We ran RPBE on r2SCAN geometries on a substitutional palladium impurity at the iridium site (Pd(Ir)) in intermetallic IrAl in Pm-3m, no. 221 (remark: not checked against measurements) and found that its solution energy (against bulk Pd and bulk Ir) is 0.41 eV.
When the oxygen interstitial (O(i)) in tungsten mononitride (WN) in Pm-3m, no. 221 (energetically preferred kick-out site, O on the N site with the N atom pushed off-lattice, O coordinated by 4 W, O2 molecule as O source) is calculated with RPBE on rescaled r2SCAN geometries (remark: not checked against measurements; the lowest interstitial has a host atom off its site, which may take a high barrier to reach; in the undisturbed crystal it would dissolve less, bind to vacancies much more strongly and perhaps move faster), the solution energy (without zero-point energy) is -1.29 eV and the solution energy (with zero-point energy from r2SCAN) is -1.25 eV.
When Sn interstitial in a-Ta2O5 (charge q = +3, EF − E_VBM = Eg/2, mean of the per-cell minimum-energy sites) is calculated with PBEsol on r2SCAN geometries (remark: not checked against measurements; a learned potential made the glass; the glass settled further in some cells), the solution energy (against bulk Sn) is -0.24 eV and the solution energy (against a free Sn atom) is -3.80 eV.
When a substitutional gold impurity at the tungsten site (Au(W)) in tungsten semicarbide (W2C) in P-31m, no. 162 (chemical-potential range limited by precipitation of the pure elements or by vacancies forming spontaneously, without other compounds as competing phases) is calculated with RPBE on r2SCAN geometries (remark: not checked against measurements), the solution energy (W-rich, Au from bulk Au) is 2.60 eV and the solution energy (C-rich, Au from bulk Au) is 2.55 eV.
We ran optB86b-vdW on r2SCAN geometries on a substitutional germanium impurity at the tantalum site (Ge(Ta)) in tantalum nitride Ta5N6 in P6_3/mcm, no. 193 (most stable of the symmetry-inequivalent sites) (remark: not checked against measurements) and found that its solution energy (against bulk Ge and bulk Ta) is 3.62 eV.
When an interstitial W solute atom in hydrogenated amorphous silicon carbonitride SiCN:H (21% H) (charge q = +2, EF − E_VBM = Eg/2, mean of the per-cell minimum-energy sites) is calculated with DFT-r2SCAN (remark: not checked against measurements; the glass is a bond-switching model; the guest binds to a flaw of the glass in some cells; the glass settled further in some cells), the solution energy (against bulk W) is 3.15 eV and the solution energy (against a free W atom) is -4.77 eV.
We ran RPBE on r2SCAN geometries on Cd on Si's site in MoSi2 in I4/mmm (rich limits set by the pure elements or spontaneous vacancies, ignoring other compounds) (remark: not checked against measurements; may not be converged with the cell's size) and found that its solution energy (Mo-rich, Cd from bulk Cd) is 2.01 eV and its solution energy (Si-rich, Cd from bulk Cd) is 2.70 eV.
When an extra Zr atom in amorphous HfO2 (charge +1, Fermi level at mid-gap, mean over cells' lowest sites) is calculated with PBEsol on r2SCAN geometries (remark: not checked against measurements; a learned potential made the glass; charge or spin leaves the guest in some cells; this method may prefer other sites), the solution energy (against bulk Zr) is -0.67 eV and the solution energy (against a free Zr atom) is -7.46 eV.
We ran optB86b-vdW on r2SCAN geometries on Fe on Si's site in TiSi in Pnma (rich limits set by the pure elements or spontaneous vacancies, ignoring other compounds) (remark: not checked against measurements) and found that its solution energy (Ti-rich, Fe from bulk Fe) is -0.05 eV and its solution energy (Si-rich, Fe from bulk Fe) is 1.50 eV.
We ran PBEsol on r2SCAN geometries on a substitutional iridium impurity at the carbon site (Ir(C)) in niobium(IV) carbide (NbC) in Fm-3m, no. 225 (remark: not checked against measurements; the ideal crystal is unstable in this method) and found that its solution energy (against bulk Ir and diamond) is 4.42 eV.
When the oxygen interstitial (O(i)) in niobium disilicide (NbSi2) in P6_222, no. 180 (energetically favored site, oxygen surrounded by 2 Si, supplied by H2O decomposition giving off H2) is calculated with r2SCAN+rVV10 on rescaled r2SCAN geometries (remark: not checked against measurements), the solution energy (without zero-point energy) is 1.99 eV and the solution energy (with zero-point energy from r2SCAN) is 1.77 eV.
When Ir on Nb's site in Nb4N3 in I4/mmm (the lowest of the inequivalent sites, rich limits set by the pure elements or spontaneous vacancies, ignoring other compounds) is calculated with DFT-r2SCAN (remark: not checked against measurements), the solution energy (Nb-rich, Ir from bulk Ir) is 3.09 eV and the solution energy (N-rich, Ir from bulk Ir) is 1.46 eV.
We ran PBEsol on rescaled r2SCAN geometries on P at a vacancy trap site in platinum (Pt) in Fm-3m, no. 225 (phosphorus uptake from PH3 with H2 evolution, at a site bordered by 8 Pt, counting the cost of creating the vacancy) (remark: not checked against measurements; run without spin, though r2SCAN would give the crystal moments) and found that its solution energy (without zero-point energy) is -0.11 eV and its solution energy (with zero-point energy from r2SCAN) is -0.31 eV.
We ran RPBE on r2SCAN geometries on a substitutional tin impurity at the nitrogen site (Sn(N)) in niobium mononitride (NbN) in P-6m2, no. 187 (chemical-potential range limited by precipitation of the pure elements or by vacancies forming spontaneously, without other compounds as competing phases) (remark: not checked against measurements) and found that its solution energy (Nb-rich, Sn from bulk Sn) is 8.41 eV and its solution energy (N-rich, Sn from bulk Sn) is 10.32 eV.
We ran RPBE on r2SCAN geometries on K interstitial in a-TiB2 (initially placed in the largest voids and relaxed, averaged over sites) (remark: not checked against measurements; a learned potential made the glass; the glass settled further at some sites; an estimate, as the glass settled further at some sites) and found that its solution energy (against bulk K) is 3.50 eV.
When Na on Mo's site in MoN in Pnma (rich limits set by the pure elements or spontaneous vacancies, ignoring other compounds) is calculated with PBEsol on r2SCAN geometries (remark: not checked against measurements; the perfect host can distort, which makes this less sure), the solution energy (Mo-rich, Na from bulk Na) is 1.02 eV and the solution energy (N-rich, Na from bulk Na) is -0.05 eV.